Calculated properties

## PdNa2O6 in R-3, No. 148
PET-OMat-S (machine-learned potential) results
frequency of the lowest Γ-point optical mode (negative values denote imaginary frequencies): 90.12 cm^-1

## CoCr4Hf9 in P6_3/mmc, No. 194
PBE results
lattice parameter along the a axis: 8.565 Å
lattice parameter c: 8.008 Å